Computed values

crystal & symmetry & system & theory & remark & result \\
\hline
N(CH₃)₂ adlayer on the Al-terminated Al₃Ti(110) surface & - & A = 1.4 nm² & rev-vdW-DF2 & lies above a mixture of thinner and denser layers in rev-vdW-DF2 & work function (5.0 per nm²) 3.40 eV; mean Bader charge per adsorbate (5.0 per nm²) -0.88 e \\
low-density non-crystalline InGaZnO₄ (mass density 4.75 g/cm³) & - & Ga atom (bonded to 4 O; 3.46 Å from the defect) at an O vacancy (charge +2; the missing O was bonded to 1 In, 1 Ga and 1 Zn; nearest metals Zn at 1.9 Å, In at 2.2 Å, Ga at 2.5 Å, Ga at 3.2 Å and Ga at 3.3 Å) & LAK on r2SCAN geometries & such values missed their lab check; a learned potential made the glass & quadrupole coupling C_Q of ⁷¹Ga 22.6 MHz \\
HfCl4 adsorbed on bare Ag(111) & - & coverage 0.87 per nm², intact & r2SCAN+rVV10 & - & deformation energy of the surface 0.05 eV; deformation energy of the adsorbate 1.85 eV; interaction energy of the deformed adsorbate and surface -2.64 eV; nonlocal dispersion term of the adsorption energy -0.63 eV; zero-point energy change on adsorption 0.00 eV; highest harmonic wavenumber of the adsorbate 366 cm-1 \\
rutile-phase TiO₂ doped substitutionally with 1 Al in place of Ti and interstitially with 1 H per 8 formula units & - & coherent epitaxial (110) film on RuO₂, most stable of the arrangements tested, P1 structure & DFT-LDA & not checked against measurements & strain energy relative to the stress-free cell 95.6 meV per formula unit; mean in-plane stress (positive if tensile) 5.8 GPa; strain imposed on the film's plane through the basal lattice constant (positive if tensile) -2.40 %; strain imposed on the film's plane through lattice constant c (positive if tensile) 5.62 % \\
theta-Al₂O₃ & - & substitutional nitrogen on the oxygen site (N_O), ground-state configuration in each charge state & DD-r2SCAN & its two charges lie on unlike sites or axes; not checked against measurements & transition level above valence band (0/-1) 3.97 eV; pressure coefficient of the transition level's height above the valence band (0/-1) 6 meV/GPa; pressure coefficient of the transition level's depth below the conduction band (0/-1) 39 meV/GPa \\
bare C54-TiSi2(001) versus methylated amorphous SiO2 (a model of SiOCH), with 2.8 Si-CH3 and 1.4 OH per nm² & - & initial uptake of tricarbonyl(trimethylenemethane)ruthenium after the inhibitor bis(dimethylamino)dimethylsilane (100 Pa; a layer with a one-molecule gap in each cell wherever it stays, which leaves SiOCH with none), precursor partial pressure 10 Pa & transition-state theory on rev-vdW-DF2//r2SCAN+rVV10 (no better than guessing on published processes) & this method missed its lab check on sticking probabilities; first steps on ideal surfaces, not a film's selectivity; one patch of a glass that a learned potential made; the limits are for a further step that takes 1 s or no time; the slab has a lower form; the slab may have a lower form; this approach missed its lab check on selectivity; uptake on SiOCH may be too low; uptake on TiSi2(001) may be too high & lower limit of log10 of the uptake rate on TiSi2(001) over that on SiOCH (250 °C) 9.9; lower limit of log10 of the uptake rate on TiSi2(001) over that on SiOCH (350 °C) 9.0; upper limit of log10 of the uptake rate on TiSi2(001) over that on SiOCH (250 °C) 12.3; upper limit of log10 of the uptake rate on TiSi2(001) over that on SiOCH (350 °C) 13.1 \\
reaction Ru(cod)(CO)3(g) + 8 NH3(g) → Ru(s) + 8 HCN(g) + 3 CO(g) + 14 H2(g) & - & cod: 1,5-cyclooctadiene & RPBE//rev-vdW-DF2 & this method missed its lab check, putting depositions too far uphill & electronic reaction energy 18.32 eV; reaction free energy with each gas at 1 bar (200 °C) 4.36 eV; reaction free energy with each gas at 1 bar (300 °C) 2.17 eV; reaction free energy with each gas at 1 bar (400 °C) -0.06 eV \\
gas-phase dissociative electron attachment e⁻ + Pd(allyl)(NH2) → Pd(NH2)⁻ + allyl & - & - & CCSD(T)//ωB97X-D3(BJ) & not checked against measurements & thermochemical threshold energy at 0 K 1.66 eV \\
a-HfO₂ with an OH site density of 6.7 sites/nm² & - & inhibitor layer of methanethiol (bound by MeSH + OH* → CH3S* + H2O), supercell area of 1.19 nm² & rev-vdW-DF2//r2SCAN+rVV10 & r2SCAN+rVV10 missed its lab check on layers' densities and losses; one patch of a glass that a learned potential made & reaction energy per added molecule (from 0 to 0.8 per nm²) 0.08 eV; reaction energy per added molecule (from 0.8 to 1.7 per nm²) 0.14 eV; reaction energy per added molecule (from 1.7 to 2.5 per nm²) -0.12 eV; reaction energy per added molecule (from 2.5 to 3.3 per nm²) 0.27 eV; reaction energy per added molecule (from 3.3 to 4.2 per nm²) 0.67 eV \\
O⁻ + Cl channel of DEA to gaseous ClO & - & - & PBE0-D3(BJ)//ωB97X-D3(BJ) & not checked against measurements & thermochemical threshold energy at 0 K 1.45 eV \\
gaseous InHCl2 & - & name: dichlorohydridoindium & ωB97X-D3(BJ) & - & zero-point energy 0.229 eV \\
wurtzite CdS & P63mc & As on S's site, with the pure elements as reservoirs & rev-vdW-DF2 with HSE06 band edges & not checked against measurements & formation energy with Fermi level in mid gap 2.41 eV; most stable charge with Fermi level in mid gap -1 e \\
gas-phase dissociative ionization e⁻ + AlMe3(CO) → AlMe3⁺ + CO + 2 e⁻ & - & - & ωB97M-V//ωB97X-D3(BJ) & not checked against measurements & thermochemical threshold energy at 0 K 9.16 eV \\
a-Ta₂O₅ with an OH site density of 4.7 sites/nm² & - & reaction O-H* + MoO2Cl2 → O-MoO2Cl* + HCl at a full inhibitor layer of butanethiol (bound by BuSH + OH* → C4H9S* + H2O; 3.1 per nm²), supercell area of 1.27 nm² & optB88-vdW//r2SCAN+rVV10 & not checked against measurements; one patch of a glass that a learned potential made; the slab has a lower form & transition-state energy (relative to the separated reactants) -0.03 eV; activation barrier (from the adsorbed state) 0.90 eV; shift of the transition-state energy by the inhibitor (inhibited less uninhibited surface, each at its best site) 1.23 eV; reaction energy (from the separated reactants to the adsorbed products) -0.48 eV; reaction energy (from the separated reactants to the separated products) -0.12 eV \\
gaseous ZnCl2(OH2)⁻ & - & doublet, in loosely held pieces, anion of: aquadichlorozinc & ωB97X-D3(BJ) & - & shortest Zn-Cl distance 2.286 Å; Zn-O distance 3.999 Å \\
gaseous CuCl(OH) & - & name: chloro(hydroxo)copper & ωB97M-V//ωB97X-D3(BJ) & not checked against measurements; unsure, as CCSD(T) disagrees; a ground state's spin is unsure & adiabatic ionization energy 10.72 eV \\